Ir5TaSc4 (space group P4/mmm) by DFT-r2SCAN -> ε″ (interband, 3 eV) 9.6, ε″ (interband, 5 eV) 19
Cu4BaS4 (space group I4/m) by DFT-r2SCAN -> occupation n_5p per Ba atom 6.0, EF-referenced center of mass of the occupied Ba 5p partial DOS -13.12 eV, occupation n_3d per Cu atom 9.6, EF-referenced center of mass of the occupied Cu 3d partial DOS -2.41 eV, occupation n_3p per S atom 5.1, EF-referenced center of mass of the occupied S 3p partial DOS -3.59 eV
Ca3SiO5 (space group Cm) by DFT-r2SCAN -> convex hull distance ΔE_hull 56 meV per atom, cohesive energy of the solid 6.04 eV per atom, crystal density 3.19 g/cm3; vs expt.: Ca3SiO5 (alite): density 3.21 g/cm³
InGd2Ge2 (space group P4/mbm) by DFT-r2SCAN -> modulus of the indium nuclear quadrupole coupling e²Qq/h 158 MHz, highest NQR transition frequency for In 26.3 MHz, Ge-site Vzz -11.7 ×10²¹ V/m², η of the EFG at Ge 0.12, modulus of the germanium nuclear quadrupole coupling e²Qq/h 55.4 MHz, highest NQR transition frequency for Ge 9.23 MHz
InAg3Sc4 (space group R-3m) by DFT-r2SCAN -> product of resistivity and electron mean free path along the least favourable axis 12.7 ×10⁻¹⁶ Ω m²
In3Pt2Sc2Ge (space group Cm) by DFT-r2SCAN -> real part of the dielectric function at 633 nm 1.6, imaginary part of the dielectric function at 633 nm 23
Na2BrF8 (space group C2/m) by DFT-HSE06 -> theoretical direct band gap 3.67 eV
LaZn3Si2 (space group C2/m) by DFT-r2SCAN -> plasma frequency 3.45 eV, Fermi velocity vF (rms) 5.07 ×10⁵ m/s, ρ0λ product 23.6 ×10⁻¹⁶ Ω m², minimum plasma energy ħω_p 3.12 eV, Drude plasma energy (maximum over directions) 3.70 eV, figure of merit ρλ along the optimal transport axis 20.9 ×10⁻¹⁶ Ω m²
PtGeSeS2 (space group C2/m) by r2SCAN+rVV10 -> shear modulus of elasticity 15.1 GPa, tensile modulus 38.7 GPa, Poisson's ratio (μ) 0.29, crystal density 6.04 g/cm3, bulk modulus (K) 23.6 GPa, Ranganathan–Ostoja-Starzewski anisotropy index 4.4
RbNa2CrH6 (space group Pnnm) by DFT-r2SCAN -> magnetization 0.26 T
C15H14N2OSe (space group P-1) by r2SCAN + SOC -> r2SCAN band gap with spin-orbit coupling 1.95 eV
ericlaxmanite (Cu4O9As2) by r2SCAN+U -> average atomic basin volume of copper from Bader analysis 10.4 Å³, average atomic basin volume of arsenic from Bader analysis 7.7 Å³, average atomic basin volume of oxygen from Bader analysis 13.8 Å³
In5ScY4 (space group P4/mmm) by DFT-r2SCAN -> σ_abs/V for a small spherical nanoparticle in water at λ = 400–700 nm 15 μm²/μm³, σ_abs/V for a small spherical nanoparticle in water at λ = 700–1350 nm 4.1 μm²/μm³
MgCd7O8 (space group P3m1) by DFT-r2SCAN -> Pugh ratio (K/G) 5.59, longitudinal elastic wave velocity (vl) 4.59 km s⁻¹, transverse elastic wave velocity vt 1.75 km s⁻¹, average sound velocity 1.98 km s⁻¹, T_Debye 236 K, amorphous limit of the lattice thermal conductivity 0.72 W/mK
RbOH (space group Cmc2_1) by DFT-r2SCAN -> a-axis hole effective mass 1.7 m_0, hole effective mass along c 2.4 m_0
Pt2IrGe4 (space group C2/m) by DFT-r2SCAN -> plasma frequency 3.70 eV, Fermi velocity vF (rms) 6.31 ×10⁵ m/s, ρ0λ product 24.0 ×10⁻¹⁶ Ω m², minimum plasma energy ħω_p 2.25 eV, Drude plasma energy (maximum over directions) 4.83 eV, figure of merit ρλ along the optimal transport axis 14.7 ×10⁻¹⁶ Ω m²